Calculations on the reaction BH3(g) → BH2* + H* (dissociative adsorption) at the two atoms of one dimer (bare Si and bare Si) on clean Si(001)-2×1, strained by +3.0% in its plane (2.51 nm² cell) with HSE06-D3(BJ)//r²SCAN+rVV10 (remark: not checked against measurements) yield an adsorption energy before reaction (negative if bound) of -2.21 eV and a reaction energy (from the separated reactants to the product) of -2.14 eV.

With ωB97M-V//r²SCAN+rVV10 with a CCSD(T) cluster correction, we obtain for the reaction O-H* + SiMe3(NMe2) → O-SiMe3* + HNMe2 (first ligand exchange) on dried amorphous SiO2, with strained, exposed Si and 1.4 free OH per nm² (1.45 nm² cell) (remark: not checked against measurements; a more strongly bound state lies off this path; one patch of a glass that a learned potential made) an adsorption energy before reaction (negative if bound) of -1.02 eV.

Calculations on the reaction BH3(g) → BH2* + H* (dissociative adsorption; BH2 goes to the Ge atom and H to the Si atom) at two bonded surface atoms (bare Si and bare Ge) on otherwise H-terminated Si(110) (1.25 nm² cell) with r²SCAN+rVV10 (remark: not checked against measurements) yield an adsorption energy before reaction (negative if bound) of -1.64 eV and a reaction energy (from the separated reactants to the product) of -1.89 eV.

With ωB97M-V//r²SCAN+rVV10, we obtain for the reaction SiH4(g) + H* → SiH3* + H2(g) (exchange with a surface group; the molecule's Si atom gives one of its own H atoms to the leaving group, and takes the surface's) at a surface Si atom on H-terminated 4H-SiC(0001) (0.98 nm² cell) (remark: not checked against measurements) an adsorption energy before reaction (negative if bound) of -0.17 eV, a reaction energy (from the separated reactants to the separated products) of 1.85 eV, a reaction energy (from the separated reactants to the adsorbed products, before desorption) of 1.80 eV and a desorption energy of the gaseous product of 0.05 eV.

With rev-vdW-DF2//r²SCAN+rVV10, we obtain for the etch step Br2(g) → Br (on 1 Al and 1 N) + Br (on 1 Al) (Br2 breaking its Br-Br bond) on (10-10) face of AlN with no preadsorbed species (0.93 nm² cell) (remark: not checked against measurements) an adsorption energy before reaction (negative if bound) of -1.58 eV and a reaction energy (from the separated reactants to the product) of -2.49 eV.

With r²SCAN+rVV10, we obtain for the reaction NH2* + aniline → NHPh* + NH3 (surface group's replacement) on amorphous Si3N4 with 4.3 NH2 and 4.3 NH per nm² (1.16 nm² cell) (remark: not checked against measurements; one patch of a glass that a learned potential made) an adsorption energy before reaction (negative if bound) of -0.91 eV and a reaction energy (from the separated reactants to the separated products, at the best site found) of -0.42 eV.